Within r²SCAN, orthorhombic MgAu2Ga3 (Immm, #71) is found to have a DOS(EF) (with SOC) of 0.26 per eV per atom.
Within r²SCAN, hexagonal Hf3CuAu2Al3 (P-62m, #189) is found to have a DOS(EF) (with SOC) of 0.32 per eV per atom.
monoclinic La6Pt3Te (P21/m, #11) was studied in r²SCAN, where its DOS(EF) (with SOC) equals 0.89 per eV per atom.
Within r²SCAN, orthorhombic ScHf2Co (Pnma, #62) is found to have a DOS(EF) (with SOC) of 0.90 per eV per atom and a cohesive energy Ec including the spin-orbit interaction of 5.30 eV per atom.